Computed values

NaCl-type CdSe, (001) face, 17.2 Å thick layer
functional: GGA-PBE
γ<sub>surf</sub>: 0.2 J/m2

wurtzite GaN in P63mc, (11-20) surface, 8.0 Å film
functional: PBE0@PBE
EA: 3.4 eV
measured: GaN (wurtzite, P63mc): electron affinity 4.1 eV (298 K)